Calculated properties

Within r2SCAN, Cr5S4 (I4/m, tetragonal) (at the lattice parameters of V5S4) (remark: doubtful) is found to have a total magnetic moment per atom of 1.19 μ_B/atom.